Calculated properties

- fluorite-type SrF2, under an applied pressure of 3 GPa: PET-OMAD-S (machine-learned potential) (remark: without LO-TO splitting) top zone-centre optical mode 298 1/cm [experiment: SrF2 (fluorite, Fm-3m) at ambient pressure: highest zone-centre phonon 383 cm⁻¹ (300 K)]
- Ti3HfCN3 [P4mm, no. 99]: DFT-PBEsol (remark: without LO-TO splitting) top zone-centre optical mode 639 1/cm